Simulation summary

In4GaP4As [Cm], Ge-for-P substitution (GeP) (site 1 of 4), substitution level 1/12 by DFT (LDA) (remark: doubtful: it includes the strain energy of another functional's geometry) => substitution energy 1.3 eV
6H-carborundum [P63mc], Al-for-Si substitution (AlSi) (site 3 of 3), substitution level 1/24 by DFT (LDA) (remark: doubtful: it includes the strain energy of another functional's geometry) => substitution energy 1.8 eV
wurtzite GaN [P63mc], Mg substituting for Ga, 1 in 18 by DFT-PBEsol => substitution energy 1.2 eV
Ga2AlN3 [I-4m2], Mg-for-Al substitution (MgAl), substitution level 1/5 by DFT (LDA) (remark: doubtful: it includes the strain energy of another functional's geometry) => substitution energy 3.2 eV